{"compound": "NaCl-type MgSe", "method": "hybrid DFT (HSE06)", "median energy of optical transitions [eV]": 6.765}
{"compound": "Sc2Te3", "space_group": "No. 148", "method": "SevenNet-l3i5 (machine-learned potential)", "elastic modulus C44 [GPa]": 18.85, "ν (Hill average)": 0.255, "longitudinal wave speed c_L in a polycrystal [km s⁻¹]": 3.188, "S-wave velocity of the polycrystalline material [km s⁻¹]": 1.828, "Debye characteristic temperature from elastic data [K]": 193.4}
{"compound": "Ta2W", "space_group": "No. 139", "system": "(001) face, film thickness 19.5 Å", "method": "EAM (force field)", "surface energy γ [J/m2]": 2.45}
{"compound": "BiSbSSeTe", "space_group": "No. 12", "method": "r²SCAN+rVV10", "remark": "doubtful: it includes the strain energy of another functional's geometry", "ΔH_f [eV atom⁻¹]": -0.34}
{"compound": "MgAg2SnTe4", "space_group": "No. 82", "system": "cadmium at the silver position (site 2 of 2), 1 of 8 replaced", "method": "PET-OMat-S (machine-learned potential)", "substitution energy [eV]": -0.43}
{"compound": "GaAl2As3", "space_group": "Pm", "method": "DFT (r2SCAN)", "lattice parameter a [angstrom]": 6.946, "lattice constant b [angstrom]": 4.015, "cell parameter along the c axis [angstrom]": 9.825}
{"compound": "TiMo6", "space_group": "No. 69", "method": "GAM", "density of states within about 0.2 eV of the Fermi energy [states/eV per atom]": 0.710}
{"compound": "GeBi2Te4", "space_group": "No. 166", "system": "rhodium at the germanium position, 1 of 4 replaced", "method": "r²SCAN+rVV10", "calculated largest energy gap near the Fermi level [eV]": 0.380, "calculated energy of the lowest unoccupied state relative to the highest occupied state [eV]": 0.000, "experiment": "undoped GeBi2Te4 (R-3m): band gap 0.2 eV (0 K)"}
{"compound": "Sr2Ta2O7", "space_group": "No. 12", "system": "(110) face, film thickness 5.6 Å", "method": "hybrid DFT (HSE06)", "mean distance to the closest neighbouring atom [angstrom]": 1.948, "z_max − z_min of the slab's atomic positions [angstrom]": 4.584, "closest atom–atom distance [angstrom]": 1.821}
{"compound": "Cd3ZnSe4", "space_group": "Pm", "method": "GW (G0W0@r²SCAN)", "calculated largest energy gap near the Fermi level [eV]": 1.441, "calculated energy of the lowest unoccupied state relative to the highest occupied state [eV]": 1.441}
{"compound": "ZrIrPtZn", "space_group": "No. 119", "system": "niobium at the zirconium position, 1 of 8 replaced", "method": "hybrid DFT (HSE06)", "remark": "doubtful: it includes the strain energy of another functional's geometry", "substitution energy [eV]": 1.01}
{"compound": "B1 NbC", "system": "nitrogen at the carbon position, x_N = 12.5%", "method": "DFT (PBEsol)", "density of states within about 0.4 eV of the Fermi energy [states/eV per atom]": 0.324}
{"compound": "ordered Mg0.2Cd0.8O", "space_group": "No. 87", "method": "DFT (PBEsol)", "incompressibility [GPa]": 146}
{"compound": "Ca2MoO5", "space_group": "No. 5", "system": "sodium at the calcium position, 1 of 8 replaced", "method": "r²SCAN+D3(BJ)", "net μ_spin per cell [μB]": 1, "largest atomic spin magnetic moment [μB]": 0.515}
{"compound": "Rh5Pt2", "space_group": "No. 139", "method": "r²SCAN+SOC", "remark": "doubtful: it includes the strain energy of another functional's geometry", "ΔH_f [eV atom⁻¹]": -0.01}
{"compound": "VCuGa2", "space_group": "No. 123", "system": "palladium at the copper position, 1 of 8 replaced", "method": "PBEsol+DMFT", "long-time d-shell moment in the paramagnet (maximum over sites) [μB]": 0.330, "largest unscreened (instantaneous) d-shell local moment [μB]": 1.938}
{"compound": "ScPt2Si2", "space_group": "No. 129", "system": "(100) face, film thickness 5.8 Å", "method": "hybrid DFT (HSE06)", "remark": "doubtful", "density of states within about 0.2 eV of the Fermi energy [states/eV per atom]": 0.454}
{"compound": "HfZrCTe", "space_group": "P-3m1", "system": "(11-20) surface, 5.2 Å film", "method": "DFT (PBEsol)", "density of states within about 0.2 eV of the Fermi energy [states/eV per atom]": 0.615}
{"compound": "NiV2S4", "space_group": "No. 12", "system": "(001) face, film thickness 10.4 Å", "method": "DFT (PBEsol)", "density of states within about 0.2 eV of the Fermi energy [states/eV per atom]": 0.832}
{"compound": "UNi2P2", "space_group": "I4/mmm", "system": "(100) surface, 3.7 Å film", "method": "DFT (LDA)", "surface energy γ [J/m2]": 2.05}
{"compound": "Sr3InO", "space_group": "No. 51", "method": "SOGGA", "density of states within about 0.4 eV of the Fermi energy [states/eV per atom]": 0.561}
{"compound": "Zr5Te6", "space_group": "P-3m1", "system": "Pb substituting for Zr (site 4 of 4), 1 in 15", "method": "DFT (r2SCAN)", "substitution energy [eV]": 2.51}
{"compound": "Zr2Ni2P3", "space_group": "P-1", "system": "Au substituting for Ni (site 1 of 2), 1 in 8", "method": "WC", "remark": "doubtful: it includes the strain energy of another functional's geometry", "substitution energy [eV]": 1.89}
{"compound": "BaZrWN4", "space_group": "No. 11", "system": "neutral vacant zirconium site, supercell of 28 atoms", "method": "DD-RSH-CAM", "calculated largest energy gap near the Fermi level [eV]": 1.812, "calculated energy of the lowest unoccupied state relative to the highest occupied state [eV]": 1.812, "net μ_spin per cell [μB]": 0.000, "largest atomic spin magnetic moment [μB]": 0.680}